r2SCAN predicts that a Ga atom (bonded to 5 O; to 4 O without the defect; 3.85 Å from the defect) at an O vacancy (charge +2; the missing O was bonded to 2 In and 2 Zn; nearest metals Zn at 1.6 Å, Zn at 1.9 Å, In at 2.5 Å, In at 2.6 Å and Ga at 3.0 Å) in amorphous InGaZnO4 (cooled at 270 K/ps) (remark: not checked against measurements; a learned potential made the glass; includes a lasting rearrangement of the glass; without the cell's charged background, about 0.2 eV higher per unit of positive charge; with the core hole its sign may differ) has a ΔEB(Ga 1s, initial state) with respect to the pristine-film Ga average of 0.03 eV and an initial-state chemical shift of the Ga 1s XPS binding energy from the same atom's defect-free value of -0.10 eV.